DFT results

compound  case  functional  remark  result
the gas-phase reaction ZnCl(NC4H8) → ZnCl + NC4H8  NC4H8: pyrrolidino  r²SCAN-D4//PBE0-D3(BJ)  not checked against measurements  bond dissociation enthalpy (BDE) at 298 K 249.0 kJ mol⁻¹
the gas-phase reaction BCl3(OH2) → BCl3 + H2O  -  ωB97M-V//PBE0-D3(BJ)  this method missed its lab check  bond dissociation enthalpy (BDE) at 298 K 26.2 kJ mol⁻¹; reaction Gibbs free energy at 298 K and 1 bar -13 kJ mol⁻¹; reaction Gibbs free energy at 500 K and 1 bar -40 kJ mol⁻¹; reaction Gibbs free energy at 700 K and 1 bar -66 kJ mol⁻¹
gas-phase reaction InH2(OiPr) → InH(OiPr) + H  -  ωB97M(2)//PBE0-D3(BJ)  not checked against measurements  bond dissociation enthalpy (BDE) at 298 K 291.5 kJ mol⁻¹
gas-phase reaction V(SiMe3)4 → V(SiMe3)3 + SiMe3  -  r²SCAN-D4//PBE0-D3(BJ)  not checked against measurements  bond dissociation enthalpy (BDE) at 298 K 164.8 kJ mol⁻¹
gas-phase reaction ScBr3 → ScBr2 + Br  -  PBE0-D3(BJ)  not checked against measurements  bond dissociation enthalpy (BDE) at 298 K 422.6 kJ mol⁻¹; entropy change of the reaction at 298 K and 1 bar 138 J/(mol K)
gas-phase reaction W(OEt)5 → W(OEt)4 + OEt  -  r²SCAN-D4//PBE0-D3(BJ)  not checked against measurements  bond dissociation enthalpy (BDE) at 298 K 313.3 kJ mol⁻¹
gas-phase reaction Si(SiH3)Cl3 → SiCl3 + SiH3  -  CCSD(T)//PBE0-D3(BJ)  -  bond dissociation enthalpy (BDE) at 298 K 323.6 kJ mol⁻¹
gas-phase reaction ZrF4(thf) → ZrF4 + THF  thf: tetrahydrofuran  CCSD(T)//PBE0-D3(BJ)  not checked against measurements  bond dissociation enthalpy (BDE) at 298 K 98.9 kJ mol⁻¹
the gas-phase reaction W(C2H4)(CO)5 → W(CO)5 + C2H4  -  ωB97M-V//PBE0-D3(BJ)  this method missed its lab check  bond dissociation enthalpy (BDE) at 298 K 144.3 kJ mol⁻¹; reaction Gibbs free energy at 298 K and 1 bar 97 kJ mol⁻¹; reaction Gibbs free energy at 500 K and 1 bar 64 kJ mol⁻¹; reaction Gibbs free energy at 700 K and 1 bar 32 kJ mol⁻¹
the gas-phase reaction HfCl3(NCO) → HfCl3 + NCO  -  PBE0-D3(BJ)  not checked against measurements  bond dissociation enthalpy (BDE) at 298 K 513.5 kJ mol⁻¹; entropy change of the reaction at 298 K and 1 bar 165 J/(mol K)
the gas-phase reaction Fe(acnac)2 → Fe(acnac) + acnac  acnac: 4-methylamino-3-penten-2-onato  ωB97M(2)//PBE0-D3(BJ)  not checked against measurements; a ground state's spin is unsure  bond dissociation enthalpy (BDE) at 298 K 453.1 kJ mol⁻¹
the gas-phase reaction MoCl(NH2)4 → MoCl(NH2)3 + NH2  -  PBE0-D3(BJ)  not checked against measurements; a ground state's spin is unsure  bond dissociation enthalpy (BDE) at 298 K 258.1 kJ mol⁻¹; entropy change of the reaction at 298 K and 1 bar 173 J/(mol K)